DFT results

Q: What does SevenNet-0 (machine-learned potential) give for Li3MgV2Pd18 (I4mm)?
A: The formation energy is -0.33 eV per atom.

Task: estimate the B1WC result for C10H12P2 (P-1).
Answer: calculated smallest direct gap 3.690 eV